bare Ru(0001), one impact of a neutral 25 eV O atom, incident along the normal, aimed at a point 0.1 Å from the highest Ru atom, on a line that passes 0.10 Å from Ru at the top and 1.48 Å from Ru 2.0 Å below the top, slab at 0 K, depths below the host's highest atom, negative above it by r2SCAN molecular dynamics (remark: the pseudopotentials make the closest collision's repulsion too high; one trajectory, not a mean) => distance from the impinging particle to its closest neighbor after 0.5 fs of simulation time 3.06 Å, distance from the impinging particle to its closest neighbor after 4.1 fs of simulation time 2.43 Å, distance from the impinging particle to its closest neighbor after 7.6 fs of simulation time 1.79 Å, distance from the impinging particle to its closest neighbor after 11.9 fs of simulation time 1.12 Å, distance from the impinging particle to its closest neighbor after 12.5 fs of simulation time 1.10 Å, distance from the impinging particle to its closest neighbor after 17.8 fs of simulation time 1.89 Å
bare α-quartz SiO2(0001) with a siloxane-bridged termination, one impact of a neutral 25 eV Ar atom, incidence ⊥ surface, top-layer O 1.66 Å off the incident axis, another O 1.59 Å off it at depth 0.2 Å, slab T = 0 K, depth from the top host atom (+ below, − above) by r2SCAN molecular dynamics (remark: one trajectory, not a mean) => distance from the impinging particle to its closest neighbor after 35.6 fs of simulation time 2.25 Å, distance from the impinging particle to its closest neighbor after 44.5 fs of simulation time 2.45 Å, distance from the impinging particle to its closest neighbor after 91 fs of simulation time 2.29 Å, distance from the impinging particle to its closest neighbor after 222.3 fs of simulation time 2.51 Å, distance from the impinging particle to its closest neighbor after 348.3 fs of simulation time 2.44 Å, distance from the impinging particle to its closest neighbor after 516.3 fs of simulation time 2.47 Å
bare Cu(111) slab, one impact of a neutral 50 eV Ar atom, θ_i = 55° from the normal, impact parameters b_1 = 1.03 Å and b_2 = 1.82 Å (both top-layer Cu), T_s = 0 K, depth = 0 at the topmost host atom, negative above by r2SCAN molecular dynamics (remark: one trajectory, not a mean) => distance from the impinging particle to its closest neighbor after 0.8 fs of simulation time 4.04 Å, distance from the impinging particle to its closest neighbor after 5 fs of simulation time 3.66 Å, distance from the impinging particle to its closest neighbor after 9.2 fs of simulation time 3.20 Å, distance from the impinging particle to its closest neighbor after 13.4 fs of simulation time 2.83 Å, distance from the impinging particle to its closest neighbor after 17.6 fs of simulation time 2.57 Å, distance from the impinging particle to its closest neighbor after 21.8 fs of simulation time 2.40 Å
hydroxylated α-Al2O3(0001) with 15.3 bridging OH per nm², one impact of a neutral 50 eV Ar atom, normal incidence, impact parameter 1.44 Å to H (0.8 Å above the top) and 0.95 Å to O (at the top), slab at 0 K, depths below the host's highest atom, negative above it by r2SCAN molecular dynamics (remark: one trajectory, not a mean) => distance from the impinging particle to its closest neighbor after 0.8 fs of simulation time 2.98 Å, distance from the impinging particle to its closest neighbor after 5 fs of simulation time 2.43 Å, distance from the impinging particle to its closest neighbor after 9.2 fs of simulation time 1.97 Å, distance from the impinging particle to its closest neighbor after 13.4 fs of simulation time 1.75 Å, distance from the impinging particle to its closest neighbor after 17.8 fs of simulation time 1.57 Å, distance from the impinging particle to its closest neighbor after 18.7 fs of simulation time 1.58 Å
single-layer WSe2, one impact of a neutral 25 eV Ar atom, θ_i = 0° from the normal, aim point 0.1 Å off the center of the widest top-layer gap, impact parameter b = 1.81 Å (top Se) and 1.94 Å (top Se), T_slab = 0 K, depth = 0 at the topmost host atom, positive downward by r2SCAN molecular dynamics (remark: one trajectory, not a mean) => distance from the impinging particle to its closest neighbor after 1.2 fs of simulation time 3.87 Å, distance from the impinging particle to its closest neighbor after 7.1 fs of simulation time 3.31 Å, distance from the impinging particle to its closest neighbor after 13.1 fs of simulation time 2.79 Å, distance from the impinging particle to its closest neighbor after 19.2 fs of simulation time 2.35 Å, distance from the impinging particle to its closest neighbor after 26.1 fs of simulation time 2.05 Å, distance from the impinging particle to its closest neighbor after 27.7 fs of simulation time 2.02 Å
clean Si(100)-p(2×2) with buckled dimers, one impact of a neutral 50 eV Ne atom, incidence ⊥ surface, top-layer Si 1.79 Å off the incident axis, another Si 0.84 Å off it at depth 1.4 Å, slab T = 0 K, depth from the top host atom (+ below, − above) by r2SCAN molecular dynamics (remark: one trajectory, not a mean) => distance from the impinging particle to its closest neighbor after 17.9 fs of simulation time 1.22 Å, distance from the impinging particle to its closest neighbor after 19.4 fs of simulation time 1.26 Å, distance from the impinging particle to its closest neighbor after 47.3 fs of simulation time 1.84 Å, distance from the impinging particle to its closest neighbor after 101.3 fs of simulation time 1.92 Å, distance from the impinging particle to its closest neighbor after 299.3 fs of simulation time 2.50 Å, distance from the impinging particle to its closest neighbor after 542.3 fs of simulation time 2.74 Å
bare W(100) slab, one impact of a neutral 25 eV He atom, normal incidence, impact parameters 1.16 and 1.63 Å to two top-layer W atoms, slab at 0 K, depth measured from the topmost host atom, positive inward by r2SCAN molecular dynamics (remark: one trajectory, not a mean) => distance from the impinging particle to its closest neighbor after 0.4 fs of simulation time 3.52 Å, distance from the impinging particle to its closest neighbor after 2.3 fs of simulation time 2.92 Å, distance from the impinging particle to its closest neighbor after 4.1 fs of simulation time 2.33 Å, distance from the impinging particle to its closest neighbor after 6 fs of simulation time 1.80 Å, distance from the impinging particle to its closest neighbor after 8 fs of simulation time 1.38 Å, distance from the impinging particle to its closest neighbor after 10.3 fs of simulation time 1.33 Å
fluorinated monoclinic HfO2(-111), with 18.3 F per nm², one impact of a neutral 35 eV Ar atom, incident along the normal, aimed at a point 0.1 Å from the highest atom, which is F, on a line that passes 0.08 Å from F 1.8 Å above the top and 0.69 Å from Hf at the top, slab at 0 K, depths below the host's highest atom, negative above it by r2SCAN molecular dynamics (remark: one trajectory, not a mean) => distance from the impinging particle to its closest neighbor after 82.7 fs of simulation time 2.95 Å, distance from the impinging particle to its closest neighbor after 124 fs of simulation time 3.46 Å, distance from the impinging particle to its closest neighbor after 166 fs of simulation time 3.61 Å
rearranged a-Si3N4 slab with NH2 and NH species, one impact of a neutral 5 eV O atom, perpendicular impact on a slab at 0 K, lateral offsets of 1.12 Å from N lying 4.2 Å below the uppermost host atom and 0.41 Å from Si lying 5.2 Å below it, depth negative above that atom by r2SCAN molecular dynamics (remark: one trajectory, not a mean; a learned potential made the glass) => distance from the impinging particle to its closest neighbor after 1.2 fs of simulation time 2.87 Å, distance from the impinging particle to its closest neighbor after 9.2 fs of simulation time 2.47 Å, distance from the impinging particle to its closest neighbor after 17.2 fs of simulation time 2.19 Å, distance from the impinging particle to its closest neighbor after 25.2 fs of simulation time 2.13 Å, distance from the impinging particle to its closest neighbor after 33.1 fs of simulation time 2.25 Å, distance from the impinging particle to its closest neighbor after 41 fs of simulation time 2.27 Å
clean Ge(100)-p(2×2) with buckled dimers, one impact of a neutral 25 eV Ar atom, normally incident on a substrate at 0 K, aimed 0.1 Å off the outermost germanium atom, along a line 0.10 Å from top-layer germanium and 1.87 Å from germanium 1.6 Å beneath the top, depths from the outermost substrate atom, negative on the vacuum side by r2SCAN molecular dynamics (remark: one trajectory, not a mean) => distance from the impinging particle to its closest neighbor after 54.9 fs of simulation time 3.62 Å, distance from the impinging particle to its closest neighbor after 74.8 fs of simulation time 4.12 Å
bare Mo(110) slab, one impact of a neutral 25 eV He atom, normally incident on a substrate at 0 K, aimed 0.1 Å off the outermost molybdenum atom, along a line 0.10 Å from top-layer molybdenum and 1.47 Å from molybdenum 2.1 Å beneath the top, depths from the outermost substrate atom, negative on the vacuum side by r2SCAN molecular dynamics (remark: one trajectory, not a mean) => distance from the impinging particle to its closest neighbor after 0.4 fs of simulation time 3.42 Å, distance from the impinging particle to its closest neighbor after 2.2 fs of simulation time 2.77 Å, distance from the impinging particle to its closest neighbor after 4.1 fs of simulation time 2.12 Å, distance from the impinging particle to its closest neighbor after 6 fs of simulation time 1.48 Å, distance from the impinging particle to its closest neighbor after 8.5 fs of simulation time 0.96 Å, distance from the impinging particle to its closest neighbor after 9.6 fs of simulation time 1.15 Å
adsorbate-free MgO(100), one impact of a neutral 5 eV H atom, polar angle 0°, impact parameter 1.09 Å relative to the outermost O and 1.11 Å relative to the outermost Mg, 0 K, depth referenced to the highest host atom (negative above) by r2SCAN molecular dynamics (remark: one trajectory, not a mean) => distance from the impinging particle to its closest neighbor after 0.3 fs of simulation time 3.29 Å, distance from the impinging particle to its closest neighbor after 2.3 fs of simulation time 2.71 Å, distance from the impinging particle to its closest neighbor after 4.3 fs of simulation time 2.14 Å, distance from the impinging particle to its closest neighbor after 6.3 fs of simulation time 1.62 Å, distance from the impinging particle to its closest neighbor after 8.6 fs of simulation time 1.17 Å, distance from the impinging particle to its closest neighbor after 11.4 fs of simulation time 0.78 Å
free-standing single-layer hexagonal BN, one impact of a neutral 5 eV H atom, polar angle 0°, impact parameter 0.71 Å relative to the outermost B and 0.73 Å relative to the outermost N, 0 K, depth referenced to the highest host atom (negative above) by r2SCAN molecular dynamics (remark: one trajectory, not a mean) => distance from the impinging particle to its closest neighbor after 0.3 fs of simulation time 2.85 Å, distance from the impinging particle to its closest neighbor after 2.3 fs of simulation time 2.25 Å, distance from the impinging particle to its closest neighbor after 4.4 fs of simulation time 1.66 Å, distance from the impinging particle to its closest neighbor after 6.7 fs of simulation time 1.11 Å, distance from the impinging particle to its closest neighbor after 8.5 fs of simulation time 0.95 Å, distance from the impinging particle to its closest neighbor after 11.5 fs of simulation time 1.23 Å